DFT results

Task: estimate the B3LYP-D4/C-PCM with no outer waters result for the aqueous [Ce(C₅H₇O₂)(H₂O)₆]³⁺ ion (square antiprismatic, singlet, ligand bound by 2 carbonyl O; ligand, in any protonation state: acetylacetonate).
Answer: O-H bond length of the most positive H 0.972 Å, zero-point energy 669.7 kJ/mol and coordination number of Ce 8

Q: What does B3LYP-D4/C-PCM with no outer waters give for [Ca(C₂O₄)(OH)(H₂O)₆]⁻ dissolved in water (distorted dodecahedral, singlet, ligand bound by 1 carboxyl O; ligand, in any protonation state: oxalate)?
A: The O-H bond length of the most positive H is 0.969 Å, the zero-point energy is 479.3 kJ/mol and the coordination number of Ca is 8.

Q: What does B3LYP-D4/C-PCM with no outer waters give for [Sc(HSO₄)(H₂O)₆]2+ (solvent: water) (capped octahedral, singlet, ligand bound by 1 sulfuryl O, protonated at sulfuryl O; ligand, in any protonation state: sulfate)?
A: The O-H bond length of the most positive H is 0.972 Å, the zero-point energy is 471.4 kJ/mol and the coordination number of Sc is 7.

Task: estimate the B3LYP-D4/C-PCM with no outer waters result for [Pb(C₂H₇O₇P₂)(H₂O)₄]+ in water (distorted pentagonal pyramidal, singlet, ligand bound by 2 phosphoryl O, protonated at alcohol O and phosphoryl O ×3; ligand, in any protonation state: 1-hydroxyethane-1,1-diphosphonate).
Answer: O-H bond length of the most positive H 0.974 Å, zero-point energy 563.5 kJ/mol and coordination number of Pb 6

Task: estimate the B3LYP-D4/C-PCM with no outer waters result for [Ta(C₆H₄O₂)₂(OH)₂]⁻ dissolved in water (distorted octahedral, singlet, ligand bound by 4 phenolic O; ligand, in any protonation state: catecholate).
Answer: O-H bond length of the most positive H 0.968 Å, zero-point energy 522.3 kJ/mol and coordination number of Ta 6

Q: What does B3LYP-D4/C-PCM with no outer waters give for [Co(C₂H₆NO)(H₂O)₄]2+ (solvent: water) (octahedral, singlet, ligand bound by 1 alcohol O and 1 amine N; ligand, in any protonation state: ethanolamine)?
A: The O-H bond length of the most positive H is 0.974 Å, the zero-point energy is 511.3 kJ/mol and the coordination number of Co is 6.

Q: What does B3LYP-D4/C-PCM with no outer waters give for [Au(C₂H₈N₂)(OH)] in aqueous solution (linear, singlet, ligand bound by 1 amine N; ligand, in any protonation state: ethylenediamine)?
A: The O-H bond length of the most positive H is 0.969 Å, the zero-point energy is 330.5 kJ/mol and the coordination number of Au is 2.

Task: estimate the B3LYP-D4/C-PCM with no outer waters result for [Ge(H₃SiO₄)₂(OH)₃]⁻ dissolved in water (trigonal bipyramidal, singlet, ligand bound by 2 O, protonated at O ×6; ligand, in any protonation state: silicate).
Answer: O-H bond length of the most positive H 0.969 Å, zero-point energy 360.3 kJ/mol and coordination number of Ge 5